| crystal | system | theory | shortest N-Ru bond length between adsorbate and surface [Å] |
|---|---|---|---|
| tBuNH2 adsorbed on bare Ru(0001) | molecular adsorbate, areal density 0.99 nm⁻² | vdW-DF2 | 2.35 |